Computed values

| compound | space group | system | functional | remark | top optical phonon [cm-1] |
|---|---|---|---|---|---|
| CaYPS | R3m | - | GGA-PBEsol | without LO-TO splitting | 297 |
| SrSb | Immm | - | vdW-DF3-opt2 | without LO-TO splitting | 162 |
| MnSi$_2$ (manganese disilicide) | I4/mcm | - | GGA-PBEsol | without LO-TO splitting | 426 |
| Cd6SSe2Te3 | P3m1 | - | Stillinger-Weber (force field) | without LO-TO splitting | 342 |
| Sc$_2$Ge | P4/nmm | - | PET-MAD-S 1.6 (machine-learned potential) | without LO-TO splitting | 281 |
| LaPdGe | I41md | - | PET-OMat-S (machine-learned potential) | without LO-TO splitting | 215 |
| TaRu5Si4 | P4/mmm | +1.5% biaxial strain in the (110) plane | SevenNet-0 (machine-learned potential) | without LO-TO splitting | 343 |
| In$_2$GaTeSe$_2$ | P3m1 | +1.6% uniaxial deformation along [11$\bar{2}$0] | r²SCAN+D3(BJ) | without LO-TO splitting | 257 |
| ZrTi$_2$TaN$_4$ | P2/m | - | GGA-PBEsol | without LO-TO splitting | 582 |
| CdZn$_3$S$_4$ | P$\bar{4}$3m | - | GGA-PBEsol | without LO-TO splitting | 319 |
| Pb$_3$Zn$_2$Se$_5$ | R3m | biaxially strained by +2% in the (0001) plane, cell otherwise fixed | r²SCAN+rVV10 | without LO-TO splitting | 232 |
| In$_3$AlN$_3$P | P3m1 | - | HSE | without LO-TO splitting | 717 |
| Ta$_6$Zn$_2$AlIn$_3$ | I4mm | - | r²SCAN | without LO-TO splitting | 270 |
| CH4 | I-43m | at 1 GPa | PET-OMat-S+D3(BJ) (machine-learned potential) | without LO-TO splitting | 3102 |
| NiTe$_2$ (nickel ditelluride) | Pnnm | - | GGA-PBEsol | without LO-TO splitting | 205 |
| Al3N2P | I-4m2 | - | N12 | without LO-TO splitting | 660 |
| stannite-type Cu$_2$CdSiTe$_4$ | - | biaxially strained by +1.5% in the (001) plane, cell otherwise fixed | r²SCAN | without LO-TO splitting | 337 |
| LaNaOSe | P4/nmm | - | r²SCAN | without LO-TO splitting | 457 |
| ScZrRuRh | F$\bar{4}$3m | - | GGA-PBEsol | without LO-TO splitting | 254 |
| Na2AgAsO4 | I-4 | - | GGA-PBEsol | without LO-TO splitting | 751 |
| Y$_2$SnTe$_4$ | C2/m | - | r²SCAN | without LO-TO splitting | 177 |
| ZnSnAs$_2$ (zinc tin diarsenide) | R3m | - | LDA | without LO-TO splitting | 253 |
| InGa4P3As2 | R3m | - | GGA-PBEsol | without LO-TO splitting | 373 |
| VNiGa$_2$ | P4/mmm | - | HSE | without LO-TO splitting | 282 |